DFT results

With r²SCAN, we obtain for Al2TaNbO8 (space group Cm, No. 8) (remark: doubtful: the cell and its end members may not have kept one structure) an E_mix (ref. AlTaO4 and AlNbO4, both Cmc21) of 1.385 meV atom⁻¹.